Simulation summary

Q: What does DD-r²SCAN give for the Ta_Hf–Ba_Hf complex in monoclinic HfO2 (#14) (energetically preferred configuration in each charge state) (remark: the supercell may bias an open shell's anisotropy; not checked against measurements)?
A: The lowest eigenvalue of the elastic dipole tensor in charge state -2, with the Fermi level at the VBM (positive for lattice expansion) is 15.2 eV, the middle of the three eigenvalues of the elastic dipole P, charge state q = -2, Fermi level pinned at the VBM, P > 0 for expansion is 24.3 eV and the highest principal component of the elastic dipole tensor, P_max (charge state -2, Fermi level at the valence band maximum, positive for expansion of the host) is 35.7 eV.

Task: estimate the HSE result for the Zn_Si–Pt_Si complex in diamond cubic Si (energetically preferred configuration in each charge state).
Answer: lowest eigenvalue of the elastic dipole tensor in charge state -1, with the Fermi level at the VBM (positive for lattice expansion) -4.4 eV, middle of the three eigenvalues of the elastic dipole P, charge state q = -1, Fermi level pinned at the VBM, P > 0 for expansion -1.2 eV and highest principal component of the elastic dipole tensor, P_max (charge state -1, Fermi level at the valence band maximum, positive for expansion of the host) 7.0 eV

Q: What does HSE give for B on Si's site next to interstitial C in 4H-SiC (P63mc) (in its lowest form at each charge) (remark: not checked against measurements)?
A: The lowest eigenvalue of the elastic dipole tensor in charge state +1, with the Fermi level at the VBM (positive for lattice expansion) is -8.0 eV, the middle of the three eigenvalues of the elastic dipole P, charge state q = +1, Fermi level pinned at the VBM, P > 0 for expansion is -4.5 eV and the highest principal component of the elastic dipole tensor, P_max (charge state +1, Fermi level at the valence band maximum, positive for expansion of the host) is 21.2 eV.